Computed values

A surface O atom (bonded to H, and to Si of the adsorbate; donating an H bond to O; 1.8 Å above the adsorbate-free surface's top heavy atom) beside reacted SiHCl3 (split into Cl2H2OSi (with OH from the slab, with no bond to the surface) and Cl (on Si)) on Si(100)-(2×1) slab with one OH at the same end of every dimer in a row and one H at the opposite end (surface coverage 0.85 nm⁻²) was studied in r2SCAN+rVV10 (remark: other products may be lower), where its d(O–H) equals 0.98 angstrom, its d(O–Si_ads) equals 1.61 angstrom and its H···O distance of the donated hydrogen bond equals 1.77 angstrom.

A C atom (bonded to 3 H and C; C-C 1.53 Å) of intact adsorbed AlEt3 on bare Ru(0001) (coverage 0.99 per nm²) was studied in PBEsol ΔSCF on r2SCAN+rVV10 geometries (remark: not checked against measurements; partly dissociated, with a bond stretched by over 18%), where its core-level C 1s binding-energy shift (relative to C bonded to 3 H and C in gaseous AlEt3, after adding the adsorbate-free surface's work function) equals -0.82 eV.

Within PBEsol ΔSCF on r2SCAN+rVV10 geometries, a Si atom (in C7H9O2Si; bonded to 2 O and C, and to O of the surface) of the adsorbed product of the step O-SiPh(OMe)2* + H2O → O-SiPh(OH)(OMe)* + MeOH (earlier: SiPh(OMe)3 binds at O-H and loses OMe as MeOH) on am-SiO2 with a surface OH concentration of 4.1 per nm² (surface coverage 0.69 nm⁻²) (remark: its lab check passed, but had no case like this; one small patch, and a learned potential made the glass; the surface is metastable, as it has a lower form; the product may have lower forms) is found to have a BE(Si 2p3/2) relative to E_vac of the surface prior to adsorption (single-line experimental calibration) of 107.84 eV and a Si 2p3/2 BE shift from the substrate signal of -0.75 eV.

the gas-phase dissociation Mo(MeCp)(CO)⁻ → Mo(CO)⁻ + MeCp was studied in ωB97M-V//ωB97X-D3(BJ) (remark: not checked against measurements; a ground state's spin is unsure; spin-contaminated), where its energy of dissociation at 0 K equals 3.86 eV.

SiHMe3 adsorbed on bare Ir(111) (coverage 0.98 per nm², intact) was studied in vdW-DF2 (remark: the same calculation in r2SCAN+rVV10 missed its lab check; at best metastable, as a reacted form is lower in r2SCAN+rVV10), where its energy of adsorption, negative when adsorption is favorable equals -0.39 eV.

Within r2SCAN-D4//PBE0-D3(BJ), the gas-phase reaction Hf(NHEt)(NMe2)3 → Hf(NH2)(NMe2)3 + C2H4 (remark: not checked against measurements) is found to have a reaction enthalpy at 298 K of 70.1 kJ mol⁻¹.

An In atom (bonded to 6 O; 3.93 Å from the defect) at an O vacancy holding one H (charge +1; as H on metal; the missing O was bonded to 1 Ga and 2 Zn; nearest metals Ga at 1.5 Å, Zn at 2.0 Å, Zn at 2.6 Å, Ga at 2.9 Å and Ga at 2.9 Å) in a-InGaZnO4 obtained at a quenching rate of 3 K ps⁻¹ was studied in r2SCAN (remark: such values missed their lab check, which had only other elements; a learned potential made the glass; includes a lasting rearrangement of the glass), where its ¹¹⁵In NQCC (C_Q) equals 193 MHz and its EFG tensor asymmetry equals 0.81.

gaseous [TiH4]2 was studied in PBE0-D3(BJ), where its shortest Ti-H distance, centre to ligand equals 1.691 angstrom, its maximum Ti-H distance between the central atom and its ligands equals 1.883 angstrom, its intrinsic atomic orbital charge on the central Ti equals 1.06 e, its QTAIM charge on the central Ti equals 1.85 e and its r(M···M) between the two central atoms equals 2.745 angstrom.

Within harmonic transition-state theory on rev-vdW-DF2, the reaction W(CH3)2* + O* → W(CH2)(CH3)* + OH* on the W(110) surface (remark: this method missed its lab check on barriers) is found to have a log10 of the forward rate constant in s⁻¹ at 200 °C, per site at unit coverages of -0.3, a log10 of the forward rate constant in s⁻¹ at 300 °C, per site at unit coverages of 2.0, a log10 of the forward rate constant in s⁻¹ at 400 °C, per site at unit coverages of 3.7 and a log10 k_b (s⁻¹ per site, unit coverages) at 300 °C of 11.1.

Within one-shot HSE06 on r2SCAN+rVV10 orbitals and geometries, a free-standing ZrO2 slab (parent phase: polar orthorhombic Pca21, orientation: (001), cation layers: 6) (polar axis c, 1×2 cell, with 2 × (OH⁻ added on the positive face and H⁺ added on the negative face), doped with 1 Si for Zr per 53 Å² cell, dopants in the middle layers) (remark: not checked against measurements) is found to have a Si incorporation energy with uptake of α-cristobalite SiO2 and release of monoclinic ZrO2 of 1.388 eV per Si.

CH3OH* dissociation to CH2OH* + H* on CO/Rh(111) with 6.0 CO species/nm² (surface cell area 1.01 nm²) was studied in RPBE//rev-vdW-DF2 (remark: not checked against measurements), where its reaction energy with each species adsorbed separately equals 0.25 eV.

V_Re in Al6Re (space group Cmcm, #63) was studied in r2SCAN + transition-state theory with r2SCAN vibrations (remark: this method missed its lab check on diffusion in compounds; a lower path may exist; may not be converged with the cell's size), where its log10(D_defect,c / cm² s⁻¹) at 300 °C equals -36.9.